Simulation summary

first intermediate in the aqueous oxidation of the Ge-Ge bond of Ge(OH)3-GeH3 (a cluster model of germanium) by peracetic acid with HF, 3 further explicit waters, etchant at 1 mol/L, its parts already together, multistep oxidation; at this point: adduct; ωB97M-V/SMD//B3LYP-D4; Ge-Ge Wiberg bond order (bond to the leaving group) 0.91; intrinsic atomic orbital charge on the central Ge 1.36 e; intrinsic atomic orbital charge on the leaving Ge 0.28 e; Ge-F Wiberg bond order (new bond) 0.47
second transition state of HF2⁻-induced Ge-Ge bond cleavage in the Ge cluster model GeH2(GeH3)-GeH3 in aqueous solution, 4 further explicit waters, etchant at 1 mol/L, direct path with no adduct; at this point: H transfer; ωB97M-V/SMD//B3LYP-D4 (remark: the vibrations don't confirm a saddle); Ge-Ge Wiberg bond order (bond to the leaving group) 0.05; intrinsic atomic orbital charge on the central Ge 0.70 e; intrinsic atomic orbital charge on the leaving Ge -0.18 e
the second transition state in the aqueous cleavage of the Ge-Ge bond of GeH(OH)2-GeH3 (a cluster model of germanium) by OH⁻ with N(CH3)4⁺, 3 further explicit waters, etchant at 1 mol/L, its parts already together, associative path; at this point: Ge-Ge breaks; ωB97M-V/SMD//B3LYP-D4; Ge-Ge Wiberg bond order (bond to the leaving group) 0.18; intrinsic atomic orbital charge on the central Ge 1.43 e; intrinsic atomic orbital charge on the leaving Ge -0.38 e
first transition state in the aqueous cleavage of the Ge-Ge bond of Ge(GeH3)(OH)2-GeH3 (a cluster model of germanium) by HF2⁻, 2 further explicit waters, etchant at 1 mol/L, direct path with no adduct; at this point: Ge-F forms and Ge-Ge breaks; ωB97M-V/SMD//B3LYP-D4; Ge-Ge Wiberg bond order (bond to the leaving group) 0.10; intrinsic atomic orbital charge on the central Ge 1.34 e; intrinsic atomic orbital charge on the leaving Ge -0.40 e; Ge-F Wiberg bond order (forming bond) 0.55